compound; functional; remark; excess volume per area [Å]
asymmetric 70° grain boundary in hexagonal close-packed zinc with boundary planes (-1 -4 5 14)/(3 -2 -1 0); DFT (r2SCAN); "a lower structure may exist; may depend on the cell's size"; 0.14